Formula; Symmetry; System; Theory; Remark; Ionization energy [eV]
Bi2Mg3; -; (0001) slab, about 14 Å thick, with Sb for the outermost Bi; HSE12s; -; 5.67
hexagonal La2O3; -; (10-11) face, 8.9 Å film; rSCAN; -; 2.50
InSc2N3; Pmmn; (1 0 0) face, 9.6 Å film; LDA; -; 4.35
ZnHgMg2S4; I-42m; (1 0 0) face, 8.5 Å film; HSE06; -; 6.39
Ga3In2P4As; Imm2; (1 0 0) face, 8.0 Å film; HSE06; -; 5.55
SnHf2Se6; -; neutral Hf on the Sn site (Hf_Sn) in a sheet, 36-atom cell; r2SCAN; -; 6.14
Al2SiS; I-42d; (1 1 0) face, 11.7 Å film; HISS; -; 5.71
BaMo2F8; Immm; (010) surface, 12.5 Å film; r2SCAN+D3(BJ); not the ground state; 5.44
ZnCu2Sr2O2Se2; I4/mmm; (1 0 0) face, 4.0 Å film; PBEsol; -; 3.05
K2SnBr4; C2/m; (100) surface, 12.4 Å film; LDA; -; 6.63
PtSn2S4Se2; -; neutral S vacancy defect (Vac_S) (site 2 of 4) in a sheet, 27-atom cell; rev-vdW-DF2; doubtful; 5.49
YHOSe; P21/m; (1 0 0) face, 20.6 Å film; HSE06; -; 5.69
Li4OBr2; I4/mmm; (1 0 0) face, 7.8 Å film; PBEsol; -; 5.74
Li2NaSb; Fm-3m; (1 1 0) face, 21.5 Å film; r2SCAN; -; 3.87
RbCsH2Cl4; I422; (1 0 0) face, 3.6 Å film; HISS+SOC; -; 8.25
HgK2SeTe; P21/m; (1 0 0) face, 15.9 Å film; r2SCAN+D3(BJ)-ATM; -; 4.03